DFT results

compound, symmetry, system, theory, remark, result
Bi2Sb2SeTe5, -, "neutral Te vacancy (next to 2 Bi and 1 Sb) in a sheet, 20-atom cell, from the pure elements", WC, doubtful: it includes the strain energy of another functional's geometry, ΔEf 1.18 eV
AlInN₂(110) slab, "P4/mmm, no. 123", thickness t = 8.8 Å, RPBE, doubtful: it includes the strain energy of another functional's geometry, surface energy 0.29 J/m2
CoWP(001) slab, "Pnma, no. 62", thickness t = 10.0 Å, DFT-PBEsol, -, surface energy 2.80 J/m2
ZnHfO₃, "R3c, no. 161", -, MACE-MPA-0+D3(BJ) (machine-learned potential), -, atomic volume 11.7 Å³ per atom
CrB-type ZrNi, -, -, optB88-vdW, -, DOS within ~0.4 eV of EF 0.834 states/eV per atom
FeB-type manganese monoboride(001) slab, "Pnma, no. 62", thickness t = 4.1 Å, DFT-PBE, doubtful, DOS within ~0.2 eV of EF 0.406 states/eV per atom; spin polarisation near the Fermi level 40.36 %; largest on-site spin moment 3.010 μ_B
Cs5RbO6, Imm2, -, PBE+D3(BJ), -, hole effective mass (harmonic mean over directions) 1.839 m0; Γ-point frequency of the computational cell's topmost phonon branch 795.4 cm-1; ΔE_mix vs. Immm CsO and Immm RbO 3.701 meV/atom
In₂Ga₂Al₃Sb₇, "Cm, no. 8", "neutral missing indium atom (v_In) (site 1 of 2), calculated in a cell of 42 atoms", DFT (r2SCAN), -, mean outward relaxation of the nearest neighbours around the defect -0.412 Å; largest displacement magnitude among host-lattice atoms 0.501 Å